- an O vacancy near the interface of HfO2/SiO2 on Si0.75Ge0.25(001) strained to Si, 0.3 Å into the Si0.75Ge0.25 from interface 1, the upper (001) face of Si0.75Ge0.25 against SiO2, total charge 0, reaction: Si-Si + NH3 → Si-NH2 + H-Si: HISS + transition-state theory with a kT/h prefactor (remark: one path at one site in one model; the molecule starts bonded to another atom; not checked against measurements) log10 of the zero-point-corrected forward rate per second (at 125 °C) -35.6, log10 of the zero-point-corrected forward rate per second (at 400 °C) -15.6